Computed values

| Compound | System | Functional | Remark | ΔE of fission into supported clusters of size 4 and 2 [eV] |
|---|---|---|---|---|
| 6-atom ruthenium cluster supported on β-Si₃N₄(101̄0) bearing 4.5 NH₂ and 4.5 NH per square nanometre | most stable configuration found, no reaction with the surface | HSE06+D3(BJ)//r²SCAN+rVV10 | the same calculation in r2SCAN+rVV10 missed its lab check; rests on an intact structure that is metastable against reacting with the surface | 3.28 |
| a 6-atom Rh cluster on α-cristobalite SiO2(101) with 4.9 NH2 per nm² | lowest form found, unreacted with the surface | r²SCAN+rVV10 | this method missed its lab check; may include a change of the surface itself; includes a change of depth between the clusters; rests on an intact structure that is metastable against reacting with the surface; the surface is metastable, as it has a lower form | 2.28 |
| a 6-atom Ag cluster on bare InP(110) | lowest form found, unreacted with the surface | GGA-PBEsol | the same calculation in r2SCAN+rVV10 missed its lab check; includes a change of depth between the clusters; a larger cell may hold a lower, longer shape | -0.33 |